DFT results

r²SCAN gives TiTaZn4 (#47) a states at Fermi level with spin-orbit coupling of 0.49 per eV per atom and a cohesive energy with spin-orbit coupling of 3.13 eV/atom.
r²SCAN predicts that Sr2NiIr3Sb4 (#115) has a states at Fermi level with spin-orbit coupling of 0.53 per eV per atom.
r²SCAN predicts that Sr2Pt4Si3Sb (#115) has a states at Fermi level with spin-orbit coupling of 0.41 per eV per atom.
r2SCAN+rVV10 predicts that Y5SbTe4 (I4/mmm) has a states at Fermi level with spin-orbit coupling of 0.45 per eV per atom.